Computed values

PbCsOF (P4/nmm) by r2SCAN+rVV10 => magnetic moment per atom 0.00 Bohr magnetons per atom
CoIrP (P4/nmm) by r2SCAN => magnetic moment per atom 0.00 Bohr magnetons per atom